| crystal | symmetry | case | functional | remark | calculated lowest direct band-gap energy E_dir [eV] | experiment |
|---|---|---|---|---|---|---|
| BaMg2P2O8 | P-3 | - | BEEF-vdW | - | 4.949 | - |
| Zn2HgS3 | Fdd2 | - | PBEsol | - | 0.990 | - |
| GaZn2PN4(100) surface | I-4 | film 6.7 angstroms in thickness | r²SCAN | doubtful: the cell's symmetry or starting geometry may have kept it from a lower structure | 0.629 | - |
| SrNa2O2 | P-3m1 | - | LDA | - | 2.653 | - |
| AlPtTa | F-43m | - | HSE06 | - | 1.210 | - |
| Al2CaO4(010) surface | P21/m | film 5.7 angstroms in thickness | HSE06 | - | 5.185 | - |
| Ga2AlAs3 | P31m | (10-10) surface, 12.0 Å film | HSE06 | - | 2.083 | - |
| Au2CsP | Cmcm | - | r²SCAN | - | 1.267 | - |
| ordered In0.5Ga0.5P(010) surface | Cm | film 4.0 angstroms in thickness | PBEsol+D3(BJ) | - | 2.118 | bulk In0.5Ga0.5P (alloy, F-43m): band gap 1.9 eV (298 K, direct, random alloy (disordered Ga/In)) |
| AlGaSe3 | Cmc21 | two-dimensional structure, 3 layers thick | HSE06+D3 | - | 2.945 | - |
| GaCdCuS3(010) surface | Cm | film 7.7 angstroms in thickness | HSE06 | - | 2.428 | - |
| BiSn2SbSe5(010) surface | Cm | film 11.7 angstroms in thickness | rVV10 | - | 0.824 | - |
| CuC3NH4I | P-1 | - | SOGGA | - | 1.270 | - |
| IrScO4(001) surface | P21/c | film 7.0 angstroms in thickness | HISS | - | 1.028 | - |
| Fr5HF4 | I4/m | - | r²SCAN | - | 3.771 | - |
| ordered Mg0.4Cd0.6S0.6Se0.4(11-20) surface | R3m | film 8.3 angstroms in thickness | r²SCAN | - | 2.315 | - |